First-principles data

[r2SCAN] H interstitial in amorphous In-W-O (In:W = 14:1), 156-atom cell, configuration 4 (remark: a learned potential made the glass; not checked against measurements; the RPA puts such levels lower in energy): +1/-1 charge-state transition level measured downward from the CBM (each charge at its preferred site, non-hydride configurations excluded at -1) = -1.29 eV
[HSE06] interstitial oxygen in amorphous indium gallium zinc oxide (In:Ga:Zn = 1:2:1), at a site where it rests at charge 0 as a peroxide ion, with O bonded to Ga at 1.91 Å, Zn at 1.94 Å, and O bonded to Ga at 1.87 Å (remark: a learned potential made the glass; not checked against measurements, and a related check on crystals missed; a single hole may be bound too weakly; one site in one model; includes a lasting rearrangement of the glass): (-/2-) charge transition level below the CBM = 1.50 eV, (-/2-) charge transition level above the VBM = 1.27 eV
[HSE06 (relaxed in HSE06)] interstitial oxygen in low-density amorphous InGaZnO₄ (4.75 g/cm³), site hosting a peroxide (O₂²⁻) unit at defect charge 0, one O lying 2.17 and 2.25 Å from two In atoms, the other 2.09 Å from Zn and 2.16 Å from In (remark: a learned potential made the glass; not checked against measurements, and a related check on crystals missed; one site in one model; includes a lasting rearrangement of the glass): (-/2-) charge transition level below the CBM = 1.66 eV, (-/2-) charge transition level above the VBM = 1.16 eV
[HSE06] an interstitial O2 molecule in amorphous Ga-Zn oxide (Ga:Zn = 1:2), at a site beside a void where it rests at charge 0 as a triplet O2 molecule, with O bonded to Zn at 2.46 Å, and O bonded to Zn at 2.36 Å (remark: a learned potential made the glass; not checked against measurements, and a related check on crystals missed; one site in one model): (0/2-) charge transition level below the CBM = 0.94 eV, (0/-) charge transition level below the CBM = 1.21 eV, (-/2-) charge transition level below the CBM = 0.66 eV
[HISS] O interstitial in amorphous In-Ga-O (In:Ga = 1:5), at a site where it relaxes in charge state 0 to a peroxide ion, with O–Ga bonds of 1.97 and 2.01 Å on one O and 1.92 and 2.02 Å on the other (remark: a learned potential made the glass; not checked against measurements, and a related check on crystals missed; one site in one model; includes a lasting rearrangement of the glass): (0/2-) charge transition level below the CBM = 2.00 eV, (0/2-) charge transition level above the VBM = 2.04 eV
[HSE06 (relaxed in HSE06)] one N atom replacing one O atom in amorphous In-Zn oxide (In:Zn atomic ratio 5:1), 3-fold O site, pre-defect bonds to In of 2.05/2.09/2.09 Å (remark: a learned potential made the glass; not checked against measurements, and a related check on crystals missed; one site in one model; may include the glass's own relaxation; includes a lasting rearrangement of the glass): (+/0) charge transition level below the CBM = -0.04 eV, (0/-) charge transition level below the CBM = 0.77 eV, (+/-) charge transition level above the VBM = 1.47 eV, (+/0) charge transition level above the VBM = 1.87 eV, (0/-) charge transition level above the VBM = 1.07 eV
[r2SCAN] interstitial oxygen in amorphous indium gallium zinc oxide (In:Ga:Zn = 2:1:1), site hosting a peroxide anion at net defect charge 0, cation–O distances 2.05 Å (Ga), 2.49 and 2.60 Å (both In) for one atom, 2.15 and 2.21 Å (both In) for the other (remark: a learned potential made the glass; not checked against measurements, and a related check on crystals missed; a single hole may be bound too weakly; one site in one model; a lower form of another sort isn't counted): (-/2-) charge transition level below the CBM = 1.12 eV, (-/2-) charge transition level above the VBM = 0.13 eV
[DD-PBE0] O interstitial in amorphous Ga-Zn-O (Ga:Zn = 1:1), at a site where it rests at charge 0 as a peroxide ion, with O bonded to Zn at 1.96 Å, Zn at 2.07 Å, and O bonded to Zn at 2.03 Å, Zn at 2.16 Å, Zn at 2.19 Å, Zn at 2.42 Å (remark: a learned potential made the glass; not checked against measurements, and a related check on crystals missed; one site in one model; may include the glass's own relaxation): (0/2-) charge transition level below the CBM = 2.08 eV, (0/2-) charge transition level above the VBM = 1.96 eV
[DD-PBE0] interstitial O in amorphous In-Ga oxide (In:Ga = 1:1), at a site where it rests at charge 0 as a peroxide ion, with O bonded to Ga at 2.00 Å, In at 2.16 Å, and O bonded to In at 2.22 Å, In at 2.34 Å, In at 2.53 Å (remark: a learned potential made the glass; not checked against measurements, and a related check on crystals missed; a single hole may be bound too weakly; one site in one model; includes a lasting rearrangement of the glass): (-/2-) charge transition level below the CBM = 2.27 eV, (-/2-) charge transition level above the VBM = 1.44 eV
[HSE06 (relaxed in HSE06)] interstitial oxygen in amorphous indium gallium zinc oxide (In:Ga:Zn = 10:1:1), where, in charge state 0, a peroxide bond joins an O lying 2.23 and 2.25 Å from two In atoms to an O lying 1.97 Å from Zn and 2.26 and 2.41 Å from two In atoms (remark: a learned potential made the glass; not checked against measurements, and a related check on crystals missed; one site in one model): (-/2-) charge transition level below the CBM = 0.72 eV
[HSE06] interstitial oxygen in amorphous indium gallium zinc oxide (In:Ga:Zn = 3:2:1), site hosting a peroxide (O–O) dimer at q = 0, O neighbours In at 2.11, 2.34, 2.56 Å and O neighbours In at 2.17, 2.26, 2.31 Å (remark: a learned potential made the glass; not checked against measurements, and a related check on crystals missed; a single hole may be bound too weakly; one site in one model; a lower form exists; includes a lasting rearrangement of the glass): (-/2-) charge transition level below the CBM = 1.18 eV, (-/2-) charge transition level above the VBM = 1.32 eV
[HSE06 (relaxed in HSE06)] O interstitial in amorphous In₂O₃, mean of the values at the individual sites (remark: a learned potential made the glass; not checked against measurements, and a related check on crystals missed): (0/-) charge transition level below the CBM = 0.28 eV, (-/2-) charge transition level below the CBM = 0.98 eV, (-/2-) charge transition level above the VBM = 1.08 eV
[DD-PBE0] interstitial oxygen in amorphous indium gallium zinc oxide (In:Ga:Zn = 2:1:3), at a site where it rests at charge 0 as a peroxide ion, with O bonded to Zn at 1.95 Å, Zn at 2.13 Å, In at 2.24 Å, and O bonded to Zn at 2.02 Å, Ga at 2.16 Å, Zn at 2.47 Å (remark: a learned potential made the glass; not checked against measurements, and a related check on crystals missed; a single hole may be bound too weakly; one site in one model; a lower form of another sort isn't counted): (0/-) charge transition level below the CBM = 0.44 eV, (-/2-) charge transition level below the CBM = 1.88 eV, (-/2-) charge transition level above the VBM = 1.12 eV
[HISS] interstitial oxygen in amorphous indium gallium zinc oxide (In:Ga:Zn = 1:3:2), site whose relaxed q = 0 state is a peroxy group, bonds in Å: first O to Ga 1.88 and Zn 2.05, second O to Zn 2.13 and In 2.21 (remark: a learned potential made the glass; not checked against measurements, and a related check on crystals missed; one site in one model; includes a lasting rearrangement of the glass): (0/2-) charge transition level below the CBM = 1.59 eV, (0/2-) charge transition level above the VBM = 2.18 eV
[r2SCAN] interstitial oxygen in amorphous indium gallium zinc oxide (In:Ga:Zn = 2:1:2), site adopting a peroxide structure at charge 0, where one O sits 2.12 Å from Ga and 2.23 Å from In, and the other 1.94 Å from Ga and 1.97 Å from Zn (remark: a learned potential made the glass; not checked against measurements, and a related check on crystals missed; a single hole may be bound too weakly; one site in one model; includes a lasting rearrangement of the glass): (0/-) charge transition level below the CBM = 0.70 eV, (-/2-) charge transition level below the CBM = 0.96 eV, (0/-) charge transition level above the VBM = 0.55 eV, (-/2-) charge transition level above the VBM = 0.30 eV
[r2SCAN] interstitial H in amorphous Ga-Zn oxide (Ga:Zn = 1:5), 150-atom sample no. 2 (remark: a learned potential made the glass; not checked against measurements; the RPA puts such levels lower in energy): +1/-1 charge-state transition level measured downward from the CBM (each charge at its preferred site, non-hydride configurations excluded at -1) = -0.75 eV, CTL (+1/-1) depth from the CBM, most stable site at each charge = -0.75 eV
[HSE06] an O vacancy in amorphous In-Mg oxide (In:Mg = 5:1), mean over 11 sites with 3 In + 1 Mg around the O site (remark: a learned potential made the glass; not checked against measurements; the RPA puts such levels lower in energy; leaves out sites that trap nothing; some of its traps are shallow in r2SCAN, and may ionise in a larger cell): (2+/0) charge transition level below the CBM = -0.55 eV, depth of the ε(+2/0) transition level below the CBM, after any downhill hop at each charge = -0.74 eV, depth of the +2/0 charge-transition level below the conduction-band minimum, same site for both charge states = -0.27 eV
[HSE06] Si on B's site beside an adatom of H in free-standing monolayer h-BN (remark: the carrier is lower when delocalised; the conduction band edge is a weakly bound state; such values missed their lab check): (+/0) charge transition level below the CBM = 6.85 eV
[HSE06] 2H-MoS2 in P63/mmc, Cl on S's site (remark: this method missed its lab check): (+/0) charge transition level below the CBM = 0.53 eV
[HSE06] one Cl atom replacing one O atom in amorphous Ga-Zn oxide (Ga:Zn atomic ratio 2:1), host O site with Ga/Zn/Zn/Ga neighbours originally at 1.94/1.97/1.98/2.13 Å (remark: a learned potential made the glass; not checked against measurements; one site in one model): (+/-) charge transition level below the CBM = -0.22 eV
[HSE06 (relaxed in HSE06)] nitrogen incorporated in place of oxygen in an amorphous oxide of In, Ga and Zn in the atomic ratio 4:1:1, mean of the values at the individual sites (remark: a learned potential made the glass; not checked against measurements, and a related check on crystals missed; the RPA puts such levels lower in energy): (+/-) charge transition level below the CBM = 0.52 eV
[DD-PBE0] an O vacancy holding one H in amorphous In-Al oxide (In:Al = 2:1), mean over sites (remark: a learned potential made the glass; not checked against measurements; some of its traps are shallow in r2SCAN, and may ionise in a larger cell; at some sites another trap is over 1 eV lower): (+/-) charge transition level below the CBM = -0.24 eV, depth of the ε(+1/-1) transition level below the CBM, after any downhill hop at each charge = -0.35 eV
[HSE06 (relaxed in HSE06)] O interstitial in amorphous In-Ga-O (In:Ga = 3:1), where, in charge state 0, a peroxide bond joins an O lying 2.11 and 2.13 Å from two In atoms to an O lying 2.12 Å from In and 2.14 Å from Ga (remark: a learned potential made the glass; not checked against measurements, and a related check on crystals missed; the RPA puts such levels lower in energy; one site in one model; includes a lasting rearrangement of the glass): (0/2-) charge transition level below the CBM = 0.83 eV
[r2SCAN] H interstitial in amorphous In-Sn-O (In:Sn = 9:1), 153-atom cell, configuration 6 (remark: a learned potential made the glass; not checked against measurements; the RPA puts such levels lower in energy): +1/-1 charge-state transition level measured downward from the CBM (each charge at its preferred site, non-hydride configurations excluded at -1) = -1.69 eV
[r2SCAN] H interstitial in amorphous SnO₂, 156-atom cell, configuration 2 (remark: a learned potential made the glass; not checked against measurements; the RPA puts such levels lower in energy): +1/-1 charge-state transition level measured downward from the CBM (each charge at its preferred site, non-hydride configurations excluded at -1) = -1.42 eV, CTL (+1/-1) depth from the CBM, most stable site at each charge = -0.71 eV
[HSE06] V_O defect in amorphous In-Ga-Sn oxide, In/Ga/Sn = 4/1/1, O coordination 3 In + 1 Ga, mean of 3 sites (remark: a learned potential made the glass; not checked against measurements; the RPA puts such levels lower in energy; leaves out sites that trap nothing; some of its traps are shallow in r2SCAN, and may ionise in a larger cell): (2+/0) charge transition level below the CBM = -0.66 eV, depth of the ε(+2/0) transition level below the CBM, after any downhill hop at each charge = -1.01 eV, depth of the +2/0 charge-transition level below the conduction-band minimum, same site for both charge states = -0.35 eV
[DD-PBE0] nitrogen incorporated in place of oxygen in an amorphous oxide of In, Ga and Zn in the atomic ratio 2:2:1, site: O, original bonds: O–Ga 1.85 Å, O–Ga 1.86 Å, O–In 2.25 Å (remark: a learned potential made the glass; not checked against measurements, and a related check on crystals missed; a single hole may be bound too weakly; one site in one model): (+/0) charge transition level below the CBM = 1.07 eV, (+/0) charge transition level above the VBM = 2.35 eV